DFT results

With r²SCAN+rVV10, we obtain for a freestanding (100)-oriented cubic fluorite CeO2 (Fm-3m) film 6 cation layers thick (uncapped, biaxial strain: +2%) (remark: not checked against measurements) an effective coordination number in cation layer 1 from the surface, averaged over both faces of 5.1, an effective coordination number in cation layer 2 from the surface, averaged over both faces of 7.4 and an effective coordination number in cation layer 3 from the surface, averaged over both faces of 7.8.